* Zr4C2PO (space group R-3m): LDA (remark: doubtful: it includes the strain energy of another functional's geometry) formation energy -1.57 eV per atom
* Zn4SeSTe2 (space group Aem2, No. 39): HSE06 formation energy -0.73 eV per atom
* ordered MgSe0.8Te0.2 (space group I4/m, No. 87): PET-OMAD-S+D3(BJ) (machine-learned potential) formation energy -1.19 eV per atom
* HfZn3AlGa2 intermetallic (space group C2/m, No. 12), C2/m order with 33% unlike pairs: r²SCAN+SOC (remark: doubtful: it includes the strain energy of another functional's geometry) formation energy -0.18 eV per atom
* NbSn3S5Se3 (space group Cm): SevenNet-0 (machine-learned potential) formation energy -0.52 eV per atom
* ordered Cu2Te0.5Se2.5 (space group I4/m, No. 87): r²SCAN+D3(BJ) (remark: doubtful: it includes the strain energy of another functional's geometry) formation energy -0.04 eV per atom
* Y4Pt4Ga intermetallic (space group C2/m, No. 12): r2SCAN formation energy -1.25 eV per atom
* zirconium disulfide (space group Fd-3m, No. 227): rSCAN formation energy -1.80 eV per atom [observed: ZrS2 (P-3m1): formation enthalpy -135.3 kcal/mol (298 K)]
* scandium bismuth telluride (Sc4Bi3Te) (space group Cmmm, No. 65): LDA (remark: doubtful: it includes the strain energy of another functional's geometry) formation energy -0.90 eV per atom
* Ga6BN2As5 (space group Cm, No. 8): r2SCAN formation energy -0.25 eV per atom
* lanthanum ruthenium titanium oxide (La2RuTiO6) (space group P4/mmm, No. 123): PBEsol formation energy -2.77 eV per atom
* B5PAs2Sb2 (space group I-4m2, No. 119): SCAN+rVV10 formation energy 0.10 eV per atom